Computed values

[r²SCAN] tetragonal Ca₂Ni₃AgAs₄ in P4̄m2, tetragonal: Ca-3d N(EF) per eV per Ca atom = 0.14, Ni-3d N(EF) per eV per Ni atom = 0.51, Ag-4d N(EF) per eV per Ag atom = 0.086, As-4s N(EF) per eV per As atom = 0.028, As-4p N(EF) per eV per As atom = 0.28
[r²SCAN+rVV10] Sr3InO in C2/m: Sr-4d N(EF) per eV per Sr atom = 0.24, In-5s N(EF) per eV per In atom = 0.019, In-5p N(EF) per eV per In atom = 0.69, O-2p N(EF) per eV per O atom = 0.024
[r²SCAN] tetragonal Ta₂Rh₉Zn in P4/mmm, tetragonal: Ta-5d N(EF) per eV per Ta atom = 0.34, Rh-4d N(EF) per eV per Rh atom = 0.69, Zn-3d N(EF) per eV per Zn atom = 0.028
[r²SCAN] monoclinic HfTi₂Ni₂Pd₂As₄ in Pm, monoclinic: Hf-5d N(EF) per eV per Hf atom = 0.24, Ti-3d N(EF) per eV per Ti atom = 0.44, Ni-3d N(EF) per eV per Ni atom = 0.19, Pd-4d N(EF) per eV per Pd atom = 0.073, As-4s N(EF) per eV per As atom = 0.005, As-4p N(EF) per eV per As atom = 0.063
[r²SCAN] trigonal Y₄Ag₃Au₂ in P3̄m1, trigonal: Y-4d N(EF) per eV per Y atom = 1.06, Ag-4d N(EF) per eV per Ag atom = 0.068, Au-5d N(EF) per eV per Au atom = 0.068
[r²SCAN] Y3IrPd2In3 in P-62m: Y-4d N(EF) per eV per Y atom = 1.00, Ir-5d N(EF) per eV per Ir atom = 0.47, Pd-4d N(EF) per eV per Pd atom = 0.15, In-5s N(EF) per eV per In atom = 0.032, In-5p N(EF) per eV per In atom = 0.63
[r²SCAN] orthorhombic Ir₆ZnGa₅ in Cmmm, orthorhombic: Ir-5d N(EF) per eV per Ir atom = 0.18, Zn-3d N(EF) per eV per Zn atom = 0.007, Ga-4s N(EF) per eV per Ga atom = 0.032, Ga-4p N(EF) per eV per Ga atom = 0.051
[r²SCAN] orthorhombic LaY₅Rh₆ in Immm, orthorhombic: La-5d N(EF) per eV per La atom = 0.34, La-4f N(EF) per eV per La atom = 0.035, Y-4d N(EF) per eV per Y atom = 0.33, Rh-4d N(EF) per eV per Rh atom = 0.51